We ran HSE06 on a (100) slab of Ca$_{2}$Ni$_{2}$GaC (space group Immm) (8.0 Å film) and found that its theoretical band gap is 0.00 eV.
When Au-site Li in L10 AuCu (space group P4/mmm) (1 in 16) is calculated with PET-OMAD-S (machine-learned potential), the substitution energy is -0.45 eV.